Simulation summary

| Formula | Space group | Functional | Result |
|---|---|---|---|
| NASICON-type MgTi$_4$(PO$_4$)$_6$ | - | r²SCAN | ⟨V$_{Bader}$⟩(Mg) 5.3 Å^3; ⟨V$_{Bader}$⟩(Ti) 6.8 Å^3; ⟨V$_{Bader}$⟩(P) 2.8 Å^3; ⟨V$_{Bader}$⟩(O) 15.8 Å^3 |
| EuBi$_2$O$_4$Br | P4/mmm | r²SCAN | ⟨V$_{Bader}$⟩(Eu) 14.5 Å^3; ⟨V$_{Bader}$⟩(Bi) 20.3 Å^3; ⟨V$_{Bader}$⟩(O) 13.5 Å^3; ⟨V$_{Bader}$⟩(Br) 33.2 Å^3 |
| ScPdAgAu | I-4m2 | r²SCAN | ⟨V$_{Bader}$⟩(Sc) 10.3 Å^3; ⟨V$_{Bader}$⟩(Pd) 18.6 Å^3; ⟨V$_{Bader}$⟩(Ag) 17.6 Å^3; ⟨V$_{Bader}$⟩(Au) 21.4 Å^3 |
| La6Ga2Al | Immm | r²SCAN | ⟨V$_{Bader}$⟩(La) 31.0 Å^3; ⟨V$_{Bader}$⟩(Ga) 30.3 Å^3; ⟨V$_{Bader}$⟩(Al) 41.1 Å^3 |
| Ba$_3$ZnSi$_3$ | Imm2 | r²SCAN | ⟨V$_{Bader}$⟩(Ba) 30.3 Å^3; ⟨V$_{Bader}$⟩(Zn) 20.9 Å^3; ⟨V$_{Bader}$⟩(Si) 32.0 Å^3 |
| LaNi$_2$Rh | R$\bar{3}$m | r²SCAN | ⟨V$_{Bader}$⟩(La) 19.4 Å^3; ⟨V$_{Bader}$⟩(Ni) 13.8 Å^3; ⟨V$_{Bader}$⟩(Rh) 17.4 Å^3 |
| Li$_4$PdCd | Cmcm | r²SCAN | ⟨V$_{Bader}$⟩(Li) 3.8 Å^3; ⟨V$_{Bader}$⟩(Pd) 40.2 Å^3; ⟨V$_{Bader}$⟩(Cd) 38.9 Å^3 |
| Bi3SbS6 | P21/m | r²SCAN+rVV10 | ⟨V$_{Bader}$⟩(Bi) 22.4 Å^3; ⟨V$_{Bader}$⟩(Sb) 22.3 Å^3; ⟨V$_{Bader}$⟩(S) 28.3 Å^3 |
| Na$_3$Tl$_3$PbCl$_8$ | R$\bar{3}$m | r²SCAN+rVV10 | ⟨V$_{Bader}$⟩(Na) 9.3 Å^3; ⟨V$_{Bader}$⟩(Tl) 31.5 Å^3; ⟨V$_{Bader}$⟩(Pb) 23.6 Å^3; ⟨V$_{Bader}$⟩(Cl) 33.7 Å^3 |
| CaMgBi | I4/mmm | r²SCAN+rVV10 | ⟨V$_{Bader}$⟩(Ca) 15.7 Å^3; ⟨V$_{Bader}$⟩(Mg) 14.1 Å^3; ⟨V$_{Bader}$⟩(Bi) 53.8 Å^3 |
| RbUOSe$_2$ | P2$_1$/m | r²SCAN+rVV10 | ⟨V$_{Bader}$⟩(Rb) 28.2 Å^3; ⟨V$_{Bader}$⟩(U) 19.4 Å^3; ⟨V$_{Bader}$⟩(O) 18.4 Å^3; ⟨V$_{Bader}$⟩(Se) 38.9 Å^3 |
| C$_{14}$H$_{26}$AuF$_6$N$_{10}$Ni$_2$O$_4$P | P$\bar{1}$ | r²SCAN+rVV10 | ⟨V$_{Bader}$⟩(Ni) 8.9 Å^3; ⟨V$_{Bader}$⟩(Au) 19.2 Å^3; ⟨V$_{Bader}$⟩(C) 8.4 Å^3; ⟨V$_{Bader}$⟩(P) 2.1 Å^3; ⟨V$_{Bader}$⟩(O) 16.0 Å^3; ⟨V$_{Bader}$⟩(N) 15.3 Å^3 |
| KLaZrO$_4$ | P$\bar{4}$2$_1$m | r²SCAN | ⟨V$_{Bader}$⟩(K) 20.2 Å^3; ⟨V$_{Bader}$⟩(La) 18.6 Å^3; ⟨V$_{Bader}$⟩(Zr) 10.6 Å^3; ⟨V$_{Bader}$⟩(O) 15.7 Å^3 |
| Co$_3$P$_6$O$_{20}$ | C222$_1$ | r²SCAN+U | ⟨V$_{Bader}$⟩(Co) 8.1 Å^3; ⟨V$_{Bader}$⟩(P) 2.9 Å^3; ⟨V$_{Bader}$⟩(O) 16.4 Å^3 |
| LaZrIr$_2$Al | I$\bar{4}$m2 | r²SCAN | ⟨V$_{Bader}$⟩(La) 21.4 Å^3; ⟨V$_{Bader}$⟩(Zr) 14.3 Å^3; ⟨V$_{Bader}$⟩(Ir) 29.9 Å^3; ⟨V$_{Bader}$⟩(Al) 8.4 Å^3 |
| Cs$_2$IrOCl$_5$ | Cmcm | r²SCAN+rVV10 | ⟨V$_{Bader}$⟩(Cs) 35.3 Å^3; ⟨V$_{Bader}$⟩(Ir) 13.5 Å^3; ⟨V$_{Bader}$⟩(O) 17.6 Å^3; ⟨V$_{Bader}$⟩(Cl) 28.9 Å^3 |